1. TiAu4 (I4/m, No. 87), (001) slab, film thickness 5.9 Å: GGA-PBEsol surface energy 1.75 J/m2
2. fluorite-type cobalt disilicide (Fm-3m, No. 225), (311) slab, film thickness 9.6 Å: GGA-PBEsol surface energy 2.35 J/m2
3. PdNiGe2 (Pmn21, No. 31), (100) slab, film thickness 5.3 Å: GGA-PBEsol (remark: doubtful: it includes the strain energy of another functional's geometry) surface energy 1.32 J/m2
4. Mg2ZnO3 (Immm), (001) surface, 18.1 Å film: GGA-PBE surface energy 2.00 J/m2
5. FeCo2Ni3 (C2/m, No. 12), (100) slab, film thickness 8.0 Å: GGA-PBEsol surface energy 2.35 J/m2
6. TaNb2C3 (Immm, No. 71), (010) slab, film thickness 4.4 Å: WC (remark: doubtful: it includes the strain energy of another functional's geometry) surface energy 1.91 J/m2
7. ordered AlP0.5Sb0.5 (R3m, No. 160), (11-20) slab, film thickness 8.2 Å: WC (remark: doubtful: it includes the strain energy of another functional's geometry) surface energy 0.61 J/m2
8. HfWTe8 (P422, No. 89), (100) slab, film thickness 13.2 Å: SevenNet-0 (machine-learned potential) surface energy -0.02 J/m2
9. CrB-type zirconium monosilicide, (010) slab, film thickness 14.8 Å: GGA-PBEsol surface energy 2.25 J/m2
10. α-scandium, (0001) slab, film thickness 7.6 Å: PET-OMAD-S (machine-learned potential) surface energy 1.17 J/m2
11. beta-tungsten diphosphide, (010) slab, film thickness 5.6 Å: GGA-PBE surface energy 1.37 J/m2
12. SrZnAlSi2 (P3m1, No. 156), (11-20) slab, film thickness 8.3 Å: PBE+D3 (remark: doubtful: it includes the strain energy of another functional's geometry) surface energy 0.98 J/m2
13. HfVN2 (P-6m2, No. 187), (11-20) slab, film thickness 8.9 Å: r²SCAN surface energy 2.15 J/m2
14. Zr2TiN3 (I4/mmm, No. 139), (001) slab, film thickness 6.8 Å: GGA-PBE surface energy 1.13 J/m2
15. gallium antimonide (GaSb), (110) slab, film thickness 17.6 Å: PET-OMat-S (machine-learned potential) surface energy 0.44 J/m2
16. MgHf2N3I (P4/mmm), (110) surface, 4.5 Å film: LDA (remark: doubtful: it includes the strain energy of another functional's geometry) surface energy 0.91 J/m2
17. α-cadmium sulfate, (100) slab, film thickness 13.2 Å: MACE-MPA-0 (machine-learned potential) surface energy 0.37 J/m2
18. hafnium silicate (HfSiO4) (Cmmm, No. 65), (010) slab, film thickness 6.5 Å: LDA surface energy 1.31 J/m2
19. WIrO4 (P-421m, No. 113), (100) slab, film thickness 4.6 Å: CHGNet 0.3.0 (machine-learned potential) surface energy 0.87 J/m2
20. InGaMgO4 (R3m, No. 160), (11-20) slab, film thickness 6.7 Å: LDA (remark: doubtful: it includes the strain energy of another functional's geometry) surface energy 1.48 J/m2
21. NaCl-type lanthanum monosulfide, (001) slab, film thickness 14.5 Å: PET-MAD-S 1.6 (machine-learned potential) surface energy 0.62 J/m2
22. GaAlS3 (C2/m), (001) surface, 6.8 Å film: PET-OMAD-S (machine-learned potential) surface energy 0.69 J/m2
23. sodium chromium disulfide (NaCrS2) (P-3m1, No. 164), (11-20) slab, film thickness 5.3 Å: LDA (remark: doubtful: it includes the strain energy of another functional's geometry) surface energy 0.98 J/m2
24. ordered Sn0.5Ge0.5S (Cm, No. 8), (010) slab, film thickness 5.9 Å: GGA-PBEsol surface energy 0.41 J/m2
25. PtPdSi2 (Pmc21, No. 26), (010) slab, film thickness 12.2 Å: PET-OMat-S (machine-learned potential) surface energy 1.76 J/m2
26. MgZnO2 (P4/mmm), (110) surface, 8.4 Å film: LDA surface energy 1.01 J/m2
27. titanium nitride (TiN), (001) slab, film thickness 12.7 Å: LDA (VWN) (remark: doubtful: it includes the strain energy of another functional's geometry) surface energy 1.72 J/m2
28. hafnium oxide (HfO2) (Pbca, No. 61), (001) slab, film thickness 15.3 Å: GGA-PBE surface energy 1.59 J/m2
29. ordered AgCl0.6Br0.4 (Immm, No. 71), (100) slab, film thickness 3.9 Å: LDA (remark: doubtful: it includes the strain energy of another functional's geometry) surface energy 0.32 J/m2
30. full-Heusler Co2FeSi, (110) slab, film thickness 6.0 Å: LDA (remark: doubtful: it includes the strain energy of another functional's geometry) surface energy 2.83 J/m2
31. TaNbCN (P3m1, No. 156), (11-20) slab, film thickness 6.0 Å: GGA-PBEsol surface energy 3.27 J/m2
32. skutterudite rhodium triantimonide, (110) slab, film thickness 16.3 Å: r²SCAN surface energy 1.03 J/m2